Calculated properties

## Sb3Te2(01-12) [R-3m]
r2SCAN+rVV10 results
E_vac − E_F: 4.29 eV

## AlSbO4 [Cmmm], (100) surface
r²SCAN results
ionization potential (IP): 8.06 eV

## Ba2CuO3 [Cmcm]
r2SCAN+U results
theoretical density: 6.27 g/cm3
energy above the lowest-energy combination of other phases: 22 meV atom⁻¹

## beryllium telluride [F-43m], temperature: 300
Boltzmann equation in PET-MAD, on a structure that the potential relaxed and DFT didn't results
directionally averaged lattice contribution to the thermal conductivity at 300 K (MLFF + BTE): 74.89 W/m·K
κ_L along the highest-κ_L direction (BTE, MLIP, 300 K): 74.89 W/m·K
LTC in the most thermally resistive direction at 300 K from the phonon Boltzmann equation with MLIP force constants: 74.89 W/m·K
max/min LTC anisotropy at 300 K (MLIP-BTE): 1.00
isotopically pure mean κ_L at 300 K (MLIP, BTE): 122.83 W/m·K
mean relative phonon linewidth at 300 K (BTE, machine-learning potential): 0.31 %

## TiSCl [Pmmn]
r2SCAN+rVV10, for the best-conducting or the mean polarisation results
remark: above a zero of ε1 at 1.05 eV that is too damped to count
lowest plasmon energy for the most conductive or the average polarisation: 21.63 eV

## neodymium niobate [P2/c]
r2SCANh results
remark: 4f moments left out
magnetic moment per atom: 0.00 Bohr magnetons per atom

## pyrochlore Sc2Si2O7 [Fd-3m]
r2SCAN0 results
remark: without LO-TO splitting
highest-frequency Γ mode without LO–TO splitting: 912 1/cm

## Ba6Sn2NH [Fm-3m]
r²SCAN results
volume: 34.1 Å3/atom

## ReTeSe [F-43m]
HSE06, on the structure from r2SCAN+rVV10 results
HSE06 electronic dielectric constant: 14.85

## InAl3Bi3As [R3m]
r²SCAN results
shear modulus G: 26 GPa
elastic modulus: 66 GPa

## Tc7Ir [P-6m2]
r²SCAN results
volume: 14.2 Å3/atom

## Ge7SiO16 [Immm]
HSE results
volume: 9.1 Å3/atom

## In7As5S3 [R3m]
r²SCAN results
theoretical density: 4.98 g/cm3
energy above the lowest-energy combination of other phases: 32 meV atom⁻¹
cohesive energy of the solid: 3.15 eV atom⁻¹

## CsLu(SeO3)Br2 [P2_1/c]
HSE results
magnetic moment per atom: 0.00 Bohr magnetons per atom

## Li2MgMn3GeAs2 [Cmme]
r²SCAN results
magnetic moment per atom: 0.00 Bohr magnetons per atom

## Cu2BeSiS4 [I-42m]
HSE results
calculated energy gap: 2.71 eV